Formula; Symmetry; Case; Method; Remark; Net moment [μB/atom]; experiment
VCu2CaS4; I-42m, tetragonal; under 3 GPa pressure; r2SCAN meta-GGA; -; 0.12; -
Mn2Co4GeSb; P4/mmm; -; PBEsol+SOC; -; 1.37; -
Cu2Ni2Co3; R3m, rhombohedral; -; DFT-LDA; -; 0.83; -
GaFe2Mn4Ge; Pmmm, orthorhombic; -; vdW-DF-cx; -; 1.41; -
Ni4MnY2As3; P-4m2, tetragonal; keeping the Y2MnNi4P3 lattice; HSE06 hybrid DFT; -; 0.42; -
CuSbF6; R-3, rhombohedral; -; r2SCAN meta-GGA; -; 0.01; -
Ni2AgIO6; R3, rhombohedral; -2% (0001) biaxial strain; DFT (PBEsol); not the ground state; 0.40; -
OsLiCl6; R-3m, rhombohedral; under 1 GPa pressure; AM05; doubtful: the cells may be in different spin or electronic states, so their differences needn't come from the stated change; 0.37; -
Mn5NiRh4; P3m1, trigonal; -; r²SCAN+rVV10; -; 2.09; -
IrNi5; P-62m; -; DFT (PBEsol); -; 0.64; -
Pt3Ni3Mg2; Pmmm; -; mBEEF; -; 0.33; -
infinite-layer NiLaO2; -; -; mBEEF; doubtful; 0.24; -
Co2MnGe; Fm-3m, cubic; -; DFT (PBEsol); -; 1.25; saturation moment per atom = 1.28 μB (L21, spontaneous magnetisation at 4.2 or 5 K)
In3TiSn2O6; C2/c; -; vdW-DF2; -; 0.04; -
Pt6Ti2B; Fm-3m, cubic; -; TPSS; -; 0.31; -
C4H16Cl4FeN2; P2_1/c, monoclinic; -; HISS; -; 0.15; -
Pt6IrMn; I4/mmm, tetragonal; -; MS0; -; 0.00; -
Ba4NiNbO8; Cmmm; -; r2SCAN meta-GGA; -; 0.07; -
UNCl; P4/nmm; +2% uniaxial strain along [001]; LDA+U; -; 0.67; -
NiGeO3; R-3, rhombohedral; R-3 site ordering, fraction of unlike pairs = 62%; vdW-DF-C09; not the ground state; 0.40; -
MnFe3PtNi3; Cm; -; N12; not the ground state; 1.44; -
Al2Co3Pt3; Pmmm, orthorhombic; -; r²SCAN+rVV10; -; 0.65; -
TaCoPtAl; F-43m; -; SCAN; -; 0.47; -
Fe3Pb4O8F; P4/mmm, tetragonal; under 3 GPa pressure; r2SCAN meta-GGA; -; 0.91; -
Ti3WO8; Immm, orthorhombic; -; DFT (PBEsol); -; 0.08; -
Co3RuGeSi3; R3, rhombohedral; -3% (0001) biaxial strain, out-of-plane dimension fixed; DFT-LDA; -; 0.00; -
corundum-type V2O3; -; -0.5% (11-20) biaxial strain; HSE06 hybrid DFT; -; 0.80; -
AgMoCl6; R-3, rhombohedral; +2% uniaxial strain parallel to [1-100]; HISS; -; 0.12; -
Pt3Mo; Pm-3m, cubic; +1.5% (001) biaxial strain; AM05; -; 0.38; -
MoFeO4Cl; P4/nmm, tetragonal; -; rVV10; -; 0.00; -
La2Rh4FeBi3; P-4m2; -; DFT (PBEsol); not the ground state; 0.30; -
Gd2S2Te; P-3m1, trigonal; -; CAM-B3LYP; -; 2.80; -